Sr2MgBN3 (space group P4/mmm) | DFT-PBEsol | lowest Γ-point phonon frequency excluding acoustic modes (imaginary reported as negative) -186.6 1/cm